At the harmonic transition-state theory on r²SCAN+rVV10//rev-vdW-DF2 level, *SiFI2 → *SiI2 + *F on TaSi2(10-12) (Si-terminated) (remark: the same calculation in rev-vdW-DF2 missed its lab check on barriers) shows a lg(k_fwd/s⁻¹) at 200 °C of 6.2, a lg(k_fwd/s⁻¹) at 300 °C of 7.3, a lg(k_fwd/s⁻¹) at 400 °C of 8.1 and a log10 of the reverse reaction rate per site in s⁻¹ at unit coverages and 300 °C of 9.5.

According to harmonic transition-state theory on rev-vdW-DF2, formation of cyclo[C(CHC)CH(O)CHCCHCH]* and H* from cyclo[C(CHC)CH(O)CHCHCHCH]* on the Ru(10-11) facet (remark: this method missed its lab check on barriers) has a lg(k_fwd/s⁻¹) at 200 °C of 7.7, a lg(k_fwd/s⁻¹) at 300 °C of 8.6, a lg(k_fwd/s⁻¹) at 400 °C of 9.3 and a log10 of the reverse reaction rate per site in s⁻¹ at unit coverages and 300 °C of 7.1.